## free-standing (110)-cut membrane of rutile-structured TiO2 (P42/mnm) comprising 6 cationic layers, 2×1, bare, 1 Zr for Ti per cell (38 Å²), dopants in the topmost cation layer
r2SCAN on r2SCAN+rVV10 geometries results
remark: not checked against measurements
solution energy (taking up monoclinic ZrO2 and giving off rutile TiO2): 0.762 eV per Zr
change in the vacuum level difference across the slab relative to the undoped slab (surface closer to the dopants minus surface farther away): -0.33 eV